First-principles data

Calculations on Hg₆BaK (P6̄m2, #187) with r2SCAN meta-GGA yield a DOS(E_F) of 0.51 per eV per atom.
Calculations on La3BiPN (P21/m) with r2SCAN+rVV10 yield a DOS(E_F) of 0.034 per eV per atom.
Calculations on AgPd₃K₂ (R3̄m, #166) with r2SCAN meta-GGA yield a DOS(E_F) of 0.31 per eV per atom.
Calculations on Zr₅CN₄ (R3̄m, #166) with r2SCAN meta-GGA yield a DOS(E_F) of 0.29 per eV per atom.